DFT results

rev-vdW-DF2//r²SCAN+rVV10 predicts that the reaction O-[C3H9Si]* + AlCl3 → O-AlCl2* + [C3H9Si]Cl at a full inhibitor layer of (dimethylamino)trimethylsilane (bound by SiMe3(NMe2) + H* → SiC3H9* + C2H7N; 2.8 per nm²), less one molecule per cell, on amorphous SiO2 with 4.1×10¹⁴ OH/cm² (1.45 nm² supercell) (remark: not checked against measurements; one patch of a glass that a learned potential made; the slab has a lower form) has a transition-state energy referenced to the reactants at infinite separation of 0.24 eV, an E_a from the adsorbed state of 1.53 eV, a ΔE, separated reactants → adsorbed products of -0.43 eV and an energy of the separated products relative to the separated reactants of -0.47 eV.